DFT results

Calculations on the V (110)/1L-α-In₂Se₃ (octahedral In down) contact with r²SCAN+rVV10 (remark: the sheet didn't stay whole) yield a unrelaxed work of separation of 5.62 J/m², a spacing of 1.87 Å, a work function of the contact of 4.95 eV and a change of vacuum level on adding the sheet of -0.489 eV. With r²SCAN+rVV10, we obtain for the TaS₂/1L-PdSe₂ contact a unrelaxed work of separation of 0.316 J/m², a spacing of 3.01 Å, a work function of the contact of 6.12 eV and a change of vacuum level on adding the sheet of -0.583 eV.